Compound & Symmetry & System & Method & Nearest-neighbor Br-O distance (charge state +5) [Å] & Magnitude of the Br displacement from its lattice site for defect charge +5 [Å] & Nearest-neighbor Br-O distance (charge state +3) [Å] & Magnitude of the Br displacement from its lattice site for defect charge +3 [Å] & Nearest-neighbor Br-Al distance (charge state +2) [Å] & Magnitude of the Br displacement from its lattice site for defect charge +2 [Å] \\
\hline
YAG (yttrium aluminium garnet) & No. 230 & Br at the O position & HSE & 1.74 & 1.09 & 1.82 & 0.81 & 2.48 & 0.58 \\